First-principles data

Compound & Case & Functional & Remark & XPS chemical shift of Al 2p3/2 from the substrate component [eV] & Initial-state contribution to the Al 2p3/2 core-level shift relative to the substrate peak [eV] & Al 2p3/2 core-level shift from the substrate line (final-state part only) [eV] \\
\hline
hydroxylated α-Al2O3(0001), with 15.3 bridging OH per nm² & surface Al atom (bonded to 6 O, and to Al of the adsorbate; 3.1 Å below the adsorbate-free surface's top heavy atom) beside the adsorbed product of the step O-H* + (O)2AlCl* → (O)3Al* + HCl (earlier: AlCl3 monomer binds at O-H and loses Cl as HCl, then the grafted group loses Cl as HCl to another O-H), coverage 0.73 per nm² & r2SCAN ΔSCF on r2SCAN+rVV10 geometries & its lab check passed, but had no case like this; the product may have lower forms & 0.12 & 0.16 & -0.04 \\